First-principles data

Cr-Ir compound CrIr$_3$ (space group Pm-3m); HSE06 (remark: doubtful: it includes the strain energy of another functional's geometry); formation energy from the elements -0.20 eV/atom
cubic BaSnO3 (space group Pm-3m); r²SCAN; formation energy from the elements -2.46 eV/atom